compound; space group; system; theory; remark; result
ordered In0.25Al0.75As; P-43m; C incorporated on the Al sublattice (CAl), an ordered alloy, with the pure elements as reservoirs; hybrid DFT (HSE06); not checked against measurements; "formation energy with Fermi level in mid gap 5.70 eV; most stable charge with Fermi level in mid gap 1 e; formation energy with Fermi level at valence band top (charge +1) 4.62 eV; formation energy with Fermi level at valence band top (charge 0) 6.00 eV; formation energy with Fermi level at valence band top (charge -1) 7.67 eV; formation energy with Fermi level at valence band top (charge -2) 9.67 eV"
α-tellurium(IV) oxide; -; K incorporated on the Te sublattice (KTe), with the pure elements as reservoirs; rev-vdW-DF2 with HSE06 band edges; not checked against measurements; "formation energy with Fermi level in mid gap -0.48 eV; most stable charge with Fermi level in mid gap -3 e"
zinc-blende gallium(III) antimonide; -; Au incorporated on the Ga sublattice (AuGa), with the pure elements as reservoirs; rev-vdW-DF2 with HSE06 band edges; "an unsure finite-size correction; not checked against measurements"; "formation energy with Fermi level in mid gap 1.18 eV; most stable charge with Fermi level in mid gap -2 e"
ordered Mg0.5Zn0.5O; Pmc2_1; Pt interstitial (Pt_i), an ordered alloy, with the pure elements as reservoirs; r2SCAN with HSE06 band edges; "a lower state may be missing; not checked against measurements"; "formation energy with Fermi level in mid gap 4.39 eV; most stable charge with Fermi level in mid gap 1 e"